Calculated properties

| formula | symmetry | case | theory | result |
|---|---|---|---|---|
| ScInLa2Se6 | Pm, #6 | - | DFT (r2SCAN) | formation energy per atom -1.7 eV atom⁻¹ |
| beta-HgS | F-43m | V substituting for Hg, 1 in 27 | DFT (r2SCAN) | lattice constant a 5.920 Å; average nearest-neighbor distance at the 4-coordinate dopant site 2.335 Å; relative change in mean atomic volume -0.490 % |